PtPd₄Cu₄ in I4/mmm, no. 139 | EAM (force field) (remark: without LO-TO splitting) | ω_max(Γ): 211 1/cm
BaO4 in C2/c | SevenNet-0 (machine-learned potential) (remark: doubtful: it relaxed to a cell whose proportions differ from the given one's by over 8%; without LO-TO splitting) | ω_max(Γ): 1092 1/cm
Mn2Fe5Co in I4mm | MEAM (force field) (remark: without LO-TO splitting) | ω_max(Γ): 273 1/cm
YInSnBr6 in P312 | DFT (PBEsol) (remark: without LO-TO splitting) | ω_max(Γ): 184 1/cm
SrInClBr₂ in P2₁/m, no. 11 | PET-OMAD-S (machine-learned potential) (remark: without LO-TO splitting) | ω_max(Γ): 183 1/cm
Mg₃IrCu in Cmcm, no. 63 | DFT (PBEsol) (remark: without LO-TO splitting) | ω_max(Γ): 315 1/cm
SrCuTaS4 in P21/m | DFT (PBEsol) (remark: without LO-TO splitting) | ω_max(Γ): 447 1/cm
TiWCu in P4/nmm, no. 129 | PET-OMat-S (machine-learned potential) (remark: without LO-TO splitting) | ω_max(Γ): 280 1/cm
Zr₂ZnN in R3̄m, no. 166 | PET-OMat-S (machine-learned potential) (remark: without LO-TO splitting) | ω_max(Γ): 506 1/cm
Sc₃Au₂CuZn₃ in P6̄2m, no. 189 | DFT (PBEsol) (remark: without LO-TO splitting) | ω_max(Γ): 237 1/cm
Hf4SnC2Se in P-6m2 | DFT (PBEsol) (remark: without LO-TO splitting) | ω_max(Γ): 596 1/cm
Co₃Ni₂Ag in P6̄m2, no. 187 | DFT (PBEsol) (remark: without LO-TO splitting) | ω_max(Γ): 295 1/cm
Sr2PdNiAs4 in Amm2 | DFT (PBEsol) (remark: without LO-TO splitting) | ω_max(Γ): 231 1/cm
TiHf₂NbC₄ in R3m, no. 160 | PET-OMAD-S (machine-learned potential) (remark: without LO-TO splitting) | ω_max(Γ): 698 1/cm
Pd6CuZn2 in Fmmm | DFT (PBEsol) (remark: without LO-TO splitting) | ω_max(Γ): 224 1/cm
InSiO₃ in P3̄1m, no. 162 | DFT (PBEsol) (remark: without LO-TO splitting) | ω_max(Γ): 797 1/cm
CaAg₂GeS₄ in I222, no. 23 | DFT (PBEsol) (remark: without LO-TO splitting) | ω_max(Γ): 382 1/cm
CaMgAgGa in F4̄3m, no. 216 | DFT (PBEsol) (remark: without LO-TO splitting) | ω_max(Γ): 220 1/cm
sodium zinc arsenate in I4̄, no. 82 | DFT (PBEsol) (remark: without LO-TO splitting) | ω_max(Γ): 807 1/cm
TiSnS₄ in P2₁/c, no. 14 | PET-OMAD-S (machine-learned potential) (remark: without LO-TO splitting) | ω_max(Γ): 344 1/cm
SrCa2Al in P4mm | SevenNet-0 (machine-learned potential) (remark: without LO-TO splitting) | ω_max(Γ): 177 1/cm
AuAlS2 in P42/m | MACE-MPA-0 (machine-learned potential) (remark: without LO-TO splitting) | ω_max(Γ): 447 1/cm
Mg₄Pd₅Au in P4/mmm, no. 123 | DFT (PBEsol) (remark: without LO-TO splitting) | ω_max(Γ): 322 1/cm
SrY₂Te₄ in Cmcm, no. 63 | PET-OMat-S (machine-learned potential) (remark: without LO-TO splitting) | ω_max(Γ): 178 1/cm